Computed values

GGA-PBE run on WTe2 (tungsten ditelluride), Br incorporated on the Te sublattice (BrTe) (site 1 of 2) in a sheet, 6.25% Br doping finished: work function = 4.27 eV
GGA-PBE run on Ni2B (dinickel boride) (space group I4/mcm, no. 140), (1 0 1)-oriented surface, 8.1 Å thick finished: work function = 4.83 eV
r2SCAN meta-GGA run on Ta1 W2(10-10) surface (space group P-3m1, no. 164), 15.8 Å thick finished: work function = 4.17 eV
GGA-PBEsol run on Ca1 Cd2 La1(1 1 0) surface (space group Fm-3m, no. 225), 8.1 Å thick finished: work function = 3.27 eV
r2SCAN0+D4 run on Cd1 Mg1 O4 Zn2(0 1 0) surface (space group Amm2, no. 38), 4.0 Å thick finished: work function = 5.85 eV
DFT-LDA run on B2 CoFe (space group Pm-3m), (110) surface, 6.0 Å film finished: work function = 4.31 eV
GGA-PBEsol run on Li2AuP (space group P63/mmc), (0001) surface, 3.9 Å film finished: work function = 1.58 eV
PBE+D3(BJ) run on Hf2 S1 Se2 Te1 (space group Pm, no. 6), two-dimensional crystal, 3 monolayers (remark: doubtful) finished: work function = 4.90 eV
DFT-LDA run on bct tin(1 1 0) surface (space group I4/mmm, no. 139), 20.1 Å thick finished: work function = 4.34 eV; vs measured: Sn (β, I41/amd): work function = 4.5 eV (outgassed surface, photoelectric threshold)
GGA-PBEsol run on MnP-type PdSn(0 0 1) surface, 9.4 Å thick finished: work function = 4.31 eV
GGA-PBEsol run on L11 NiCu(10-10) surface, 5.7 Å thick finished: work function = 4.85 eV
r2SCAN meta-GGA run on Co1 Ni1 Pt1(1 1 0) surface (space group I4mm, no. 107), 9.3 Å thick finished: work function = 5.03 eV
GGA-PBE run on B1 Fe1 Ni1, thin film exposing the (010) face, ~8 Å thick ({100} of the parent tetragonal lattice), outermost Fe replaced by Pd finished: work function = 4.43 eV
GGA-PBEsol run on Ir6 Ru1(1 0 0) surface (space group C2/m, no. 12), 4.2 Å thick finished: work function = 5.15 eV
optB86b-vdW run on theta-tantalum nitride(11-20) surface, 4.4 Å thick finished: work function = 4.39 eV; vs measured: TaN (phase not stated): work function = 4.3 eV (film, approximate, gate metal)
WC run on Mo3 Se3 Tl1(0001) surface (space group P63/m, no. 176), 4.5 Å thick (remark: doubtful) finished: work function = 4.51 eV
GGA-PBEsol run on Fe4 S2 Se1 Te1, two-dimensional crystal finished: work function = 4.83 eV
DFT-LDA run on Nb1 S1 Se1 (space group P-3m1, no. 164), two-dimensional crystal, 4 monolayers finished: work function = 5.93 eV
r2SCAN+rVV10 run on Au1 Zr2(1 0 0) surface (space group I4/mmm, no. 139), 6.6 Å thick finished: work function = 3.59 eV
r2SCAN+D3(BJ) run on Al4P2S3, (11-20) film, about 8 Å thick (on the ordered crystal's own axes), with Te for the outermost S finished: work function = 5.59 eV
GGA-PBE run on BiSbSeTe2, As substituting for Te (next to 2 Bi and 1 Sb) in a sheet, 1 in 8 finished: work function = 5.23 eV
vdW-DF-cx run on Mo4 Re1 S10 (space group Cm, no. 8), two-dimensional crystal, 2 monolayers finished: work function = 4.24 eV
GGA-PBEsol run on Mo1 Si4 W1(1 1 0) surface (space group C2/m, no. 12), 8.9 Å thick finished: work function = 5.02 eV
r2SCAN meta-GGA run on Te (tellurium) (space group Cmmm, no. 65), (1 0 0)-oriented surface, 11.3 Å thick finished: work function = 4.74 eV; vs measured: Te (A8, P3121): work function = 4.73 eV (thermionic)
GGA-PBEsol run on In, (001) film, about 7 Å thick, with Sn for the outermost In (remark: doubtful) finished: work function = 3.91 eV
BLYP run on Cd3 Nb1(1 1 1) surface (space group Pm-3m, no. 221), 4.9 Å thick finished: work function = 3.38 eV
GGA-PBE run on Mo1 N2 V1(10-10) surface (space group P-3m1, no. 164), 4.8 Å thick finished: work function = 4.56 eV
GGA-PBEsol run on Pt2GeSi (space group P21/m), (010) surface, 7.3 Å film finished: work function = 4.81 eV
GGA-PBE run on B20 manganese monosilicide(0 0 1) surface, 9.0 Å thick finished: work function = 4.25 eV
r2SCAN+rVV10 run on B20 nickel monosilicide(0 0 1) surface, 8.9 Å thick finished: work function = 4.86 eV; vs measured: NiSi (Pnma): work function = 4.84 eV (approximate value)
GGA-PBEsol run on Mo3 Te3 Tl1(0001) surface (space group P63/m, no. 176), 11.4 Å thick finished: work function = 4.58 eV
r2SCAN meta-GGA run on B11 TiCu(1 0 1) surface, 8.3 Å thick finished: work function = 4.36 eV